First-principles data

## Ga8AsSb7 (Amm2, no. 38), neutral gallium vacancy (VGa) (site 2 of 5), 32-atom cell, μi = μi(pure element)
r2SCAN-L results
remark: doubtful: it includes the strain energy of another functional's geometry
defect formation enthalpy ΔHf: 2.14 eV

## In5AsSb4 (Cm, no. 8), neutral indium antisite on the antimony site (InSb) (site 3 of 4), 30-atom cell, μi = μi(pure element)
r2SCAN+rVV10 results
remark: doubtful
defect formation enthalpy ΔHf: 1.50 eV